Computed values

Calculations on Bi₃SbP₄S₄ (P1, no. 1) with rVV10 yield a mean electron mass of 0.20 electron masses.
With WC, we obtain for CaZnSi₂N₄ (I4̄, no. 82) a mean electron mass of 0.33 electron masses.
Calculations on MgVI₄ (R3̄m, no. 166) with r2SCAN+D3(BJ) (remark: doubtful) yield a mean electron mass of 1.56 electron masses.
With HISS+SOC, we obtain for CdSnSSe (P6̄m2, no. 187) a mean electron mass of 0.12 electron masses.
Calculations on LiTiRhPb (F-43m) with TASK (remark: doubtful) yield a mean electron mass of 4.04 electron masses.
Calculations on GaAlS3 (Cc) with r²SCAN yield a mean electron mass of 0.38 electron masses.
With LDA, we obtain for AlPSiS (P3m1, no. 156) a mean electron mass of 0.47 electron masses.
With OFR2, we obtain for Sr₂AlVO₆ (Fm3̄m, no. 225) (remark: doubtful) a mean electron mass of 1.26 electron masses.
With GGA-PBEsol, we obtain for Li₂CaOTe (P4/mmm, no. 123) a mean electron mass of 0.30 electron masses.
With rVV10, we obtain for CaSnI₄ (C2/m, no. 12) a mean electron mass of 0.39 electron masses.
With HSE06, we obtain for Na₃Li₂InO₄ (C2, no. 5) a mean electron mass of 0.44 electron masses.
With GGA-PBEsol, we obtain for Li₂ScTlS₂Se₂ (P1, no. 1) a mean electron mass of 0.65 electron masses.